DFT results

1. amorphous oxide with a metal composition of In:Ga:Zn = 3:2:1, O atom (bonded to 3 In and 1 Zn; 3.30 Å from the defect) at an O vacancy (charge 0; the missing O was bonded to 2 In and 2 Ga; nearest metals In at 1.9 Å, Ga at 2.2 Å, In at 2.3 Å, Ga at 2.4 Å and In at 2.9 Å): r2SCAN meta-GGA (remark: such values missed their lab check; a learned potential made the glass) quadrupole coupling C_Q of ¹⁷O -2.40 MHz, field-gradient asymmetry η 0.15
2. interstitial O near the interface of orthorhombic HfO2(100) on amorphous SiO2, 1.3 Å into the amorphous SiO2 from interface 1, bonded to 1 O + 1 Si at charge 0, bonded to 1 Hf + 1 Si at charge -2: HISS (remark: one site in one model; shallow levels aren't counted) stable charge with the Fermi level at the VBM of orthorhombic HfO2 0.00 e, stable charge with the Fermi level at the CBM of orthorhombic HfO2 -2 e
3. α-quartz SiO2 (space group P3221), C on O's site next to P on Si's site, charge +1, spin 1, about C1 symmetry, nucleus: P with 3 O at 1.53 Å and 1 C at 1.71 Å, part of the defect, 1.71 Å from the atom with the most spin: r²SCAN on HSE06 geometries (remark: the isotropic part lacks core polarization) isotropic ³¹P hyperfine coupling a -74.0 MHz, axial ³¹P hyperfine coupling b (A∥ = a + 2b) -5.53 MHz
4. clean Ru(0001), reaction MoO2Cl2 → MoO2Cl* + Cl* at a full inhibitor layer of acetic acid (bound by AcOH → C2H3O2* + ½ H2; 7.6 per nm²), 1.57 nm² surface unit cell: rev-vdW-DF2//r²SCAN+rVV10 (remark: not checked against measurements; the adsorbed precursor is ionized, so this holds only at about one per cell; the inhibitors move aside, over an unknown barrier) activation barrier (from the adsorbed state) 1.65 eV
5. clean Mo(110), bis(cyclopentadienyl)dihydridomolybdenum adsorbed, 1.12 nm² surface unit cell: transition-state theory on r²SCAN+rVV10 (remark: the adsorbed molecule has a nearly broken bond) Arrhenius activation energy of molecular desorption (250 °C) 3.70 eV, log10 of the prefactor of molecular desorption in s⁻¹ (250 °C) 18.3, log10 of the rate constant of molecular desorption in s⁻¹ (150 °C) -25.8, log10 of the rate constant of molecular desorption in s⁻¹ (250 °C) -17.3, log10 of the rate constant of molecular desorption in s⁻¹ (350 °C) -11.6, log10 of the rate constant of molecular desorption in s⁻¹ (450 °C) -7.6
6. α-Al₂O₃ (space group R3̄c), Mn_Al defect, q = -1, S = 5/2, without phonon–carrier scattering, n_def = 1×10²⁰ cm⁻³: PBEsol (partly with r²SCAN force constants) + T-matrix and Boltzmann transport (remark: the same calculation in r2SCAN missed its lab check on dopants that give free carriers; the defect's scattering is probably a little low; leaves out scattering by the defect's spin or reorientation) mean phonon-defect scattering rate from the force-constant change alone (2 THz) 0.22 ns⁻¹, mean phonon-defect scattering rate from the force-constant change alone (3 THz) 1.2 ns⁻¹, mean phonon-defect scattering rate from the force-constant change alone (4 THz) 4.4 ns⁻¹, mean phonon-defect scattering rate from the force-constant change alone (6 THz) 61 ns⁻¹, mean phonon-defect scattering rate from the force-constant change alone (8 THz) 89 ns⁻¹, mean phonon-defect scattering rate from the force-constant change alone (12 THz) 110 ns⁻¹
7. substitutional Zr_Hf defect at the (010) 180° domain wall of Pca2_1 Hf₀.₅Zr₀.₅O₂, with the tetragonal pattern kept and the polar layers in register, cations ordered in planes that alternate along c, at +1% biaxial strain across the polar axis, charge 0, defect at (0, 0, 0) of the non-polar parent's cell, one defect per 53 Å² of wall: r²SCAN+rVV10 shortest bond of Zr (at its best place at the wall) 2.05 Å, Bader charge of Zr (at its best place at the wall) 2.69 e, shortest bond of Zr (in its preferred domain) 2.05 Å, Bader charge of Zr (in its preferred domain) 2.69 e
8. amorphous oxide with a metal composition of In:Ga:Zn = 1:2:1, O atom (bonded to 1 In, 2 Ga and 1 Zn at 1.89 to 2.26 Å), no defects, quench #4: LAK on r²SCAN geometries (remark: such values missed their lab check; a learned potential made the glass) quadrupole coupling C_Q of ¹⁷O 3.73 MHz
9. one Na adatom on freestanding perfect 1H-MoS₂ monolayer with the in-plane lattice expanded by 6% biaxially, at the relaxed adatom position: r²SCAN+rVV10 (remark: this method missed its lab check) distance from the sheet's mid-plane 3.47 Å
10. TiO₂ (anatase, 16 f.u.) with 2 of the Ti sites occupied by In and 1 of the O sites vacant, lowest arrangement found, stress-free, space group Pm, the ideal anatase cell's axes a ≤ b, single domain at 0 K and fixed strain: r²SCAN+rVV10 with PBEsol's Born charges and ε∞ (remark: this method missed its lab check) permittivity between fields of ±1 MV/cm (along b) 62.7, polarization induced by 1 MV/cm (along b) 5.46 μC/cm², energy density stored at 1 MV/cm (along b) 2.63 J/cm³
11. gaseous CClBrI, name: bromochloroiodomethyl radical: binary-encounter-Bethe (BEB) theory on Hartree-Fock orbitals with an ωB97M-V threshold (remark: not checked against measurements) total electron-impact ionization cross section at 8 eV 0.00398 Å², total electron-impact ionization cross section at 10 eV 0.260 Å², total electron-impact ionization cross section at 12 eV 0.911 Å², total electron-impact ionization cross section at 15 eV 2.94 Å², total electron-impact ionization cross section at 20 eV 6.23 Å², total electron-impact ionization cross section at 30 eV 10.4 Å²
12. amorphous Al₂O₃ film on amorphous In₃GaZn₂O₈, mean line of the regular O atoms inside the amorphous Al2O3 in a stack: r²SCAN ΔSCF on HSE06 geometries (remark: one small model of the interface; includes this model's interface dipole) core-level O 1s binding energy (from the valence band maximum of amorphous In3GaZn2O8, calibrated to one measured line) 529.58 eV
13. the aqueous cleavage of the Si-O bond of Si(OH)3-OSiH3 (a cluster model of SiO2) by water, 2 further explicit waters, in pure water, associative path: r²SCAN-D4/SMD//B3LYP-D4 (remark: this method missed its lab check) Gibbs energy of the reactant complex relative to the separated reactants (25 °C) 5.5 kJ/mol, Gibbs energy of the first transition state relative to the separated reactants (Si-O forms, 25 °C) 50.4 kJ/mol, Gibbs energy of the intermediate relative to the separated reactants (adduct, 25 °C) 47.8 kJ/mol, Gibbs energy of the second transition state relative to the separated reactants (Si-O breaks and 3 H transfers, 25 °C) 78.2 kJ/mol, Gibbs energy of the product complex relative to the separated reactants (25 °C) 22.4 kJ/mol
14. Si(110) with a monolayer of H (one on each outermost Si atom), etch step (*Si)(*SiH)2SiH + HBr(g) → (*Si)(*SiH)SiHBr + *SiH2 (HBr breaking the Si-Si chain bond), 1.25 nm² supercell: r²SCAN+rVV10 change in the cell's outward dipole (at the transition state, from the surface before the step) -0.68 e Å, Hirshfeld charge of the reacting Br atom (at the transition state) -0.28 e, Hirshfeld charge of the reacting H atom (at the transition state) -0.04 e, change in the cell's outward dipole (with the products adsorbed, from the surface before the step) -0.13 e Å
15. breakup of the free negative ion GaBrI⁻ into GaI⁻ and Br fragments: ωB97M-V//ωB97X-D3(BJ) (remark: not checked against measurements) dissociation energy at 0 K 4.26 eV
16. C–Cu pair (neutral atoms, isolated), lowest-energy electronic solution found: scalar-relativistic r²SCAN highest occupied orbital energy (0.9 Å apart) -5.62 eV, highest occupied orbital energy (1 Å apart) -5.61 eV, highest occupied orbital energy (1.1 Å apart) -5.57 eV, highest occupied orbital energy (1.2 Å apart) -5.49 eV, highest occupied orbital energy (1.3 Å apart) -5.41 eV, highest occupied orbital energy (1.4 Å apart) -5.32 eV
17. amorphous oxide with a metal composition of In:Ga:Zn = 1:3:2, O atom (bonded to 2 Ga and 1 Zn at 1.87 to 1.96 Å), no defects, quench #2: r²SCAN with semicore states (remark: such values missed their lab check; a learned potential made the glass) quadrupole coupling C_Q of ¹⁷O 5.40 MHz
18. L12 Al3Zr(111) with one adsorbed O atom per cell, 116 Å² surface cell: r2SCAN meta-GGA (remark: not checked against measurements; a wider cell would probably scatter more) fraction of reflected electrons that keep their in-plane wavevector 0.85, fraction of electrons reflected into another band 0.23
19. amorphous Si₃N₄ with 4.3 NH₂ and 4.3 NH per 100 Å² of surface, dichlorobis(cyclopentadienyl)hafnium adsorbed on a full inhibitor layer of acetic acid (bound by AcOH + NH2* → C2H3O2* + NH3; 4.3 per nm²), less one molecule per cell,, 1.16 nm² surface unit cell: ωB97M-V//r²SCAN+rVV10 (remark: not checked against measurements; one patch of a glass that a learned potential made; the slab has a lower form) molecular adsorption energy (negative if bound) -1.20 eV
20. gas-phase dissociation NbCl4(NHMe) → NbCl3(NHMe) + Cl: B2GP-PLYP-D3(BJ)//ωB97X-D3(BJ) (remark: not checked against measurements) bond dissociation energy at 0 K 3.15 eV
21. Ruddlesden-Popper phase Sr₂TiO₄, (001) film clamped to the lattice of SrRuO3, space group I4/mmm, the ideal Ruddlesden-Popper cell's axes a ≤ b, single domain at 0 K and fixed strain: DFT-LDA (remark: the same calculation in r2SCAN+rVV10 missed its lab check) mean static permittivity 71.0, static permittivity normal to the film 17.8, static permittivity along a 97.7, static permittivity along b 97.7, static permittivity along c 17.8
22. Cl at the S site of monolayer PdS₂ in the pentagonal phase (free-standing): HSE06 hybrid DFT (remark: such sites, shapes and spins missed their lab check) net spin moment (charge +1) 0.0 μB, distance from the Cl atom to its nearest neighbour, S (charge +1) 2.12 Å, Bader charge of the Cl atom (charge +1) -0.24 e, net spin moment (charge 0) 1 μB, distance from the Cl atom to its nearest neighbour, Pd (charge 0) 2.37 Å, Bader charge of the Cl atom (charge 0) -0.43 e
23. reaction VO₂Br(g) + e⁻ → VO₂⁺(g) + Br⁻(g) + e⁻: ωB97M-V//ωB97X-D3(BJ) (remark: not checked against measurements) thermochemical threshold energy at 0 K 8.92 eV
24. amorphous oxide with a metal composition of In:Ga:Zn = 10:1:1, In atom (neighbours O at 2.12, 2.14, 2.16, 2.18 and 2.63 Å; H at 1.92 Å; nearest metal Ga at 3.11 Å; 1.92 Å from the defect) at interstitial H (charge -1; as H on metal; nearest metals In at 1.9 Å, In at 2.0 Å, Ga at 2.8 Å, Ga at 3.0 Å and In at 3.1 Å): r²SCAN ΔSCF (remark: not checked against measurements; a learned potential made the glass; usually not the lowest form at this charge; without the cell's charged background, about 0.2 eV higher per unit of positive charge) core-level In 3d binding-energy shift (relative to its element's mean in the defect-free film) 0.11 eV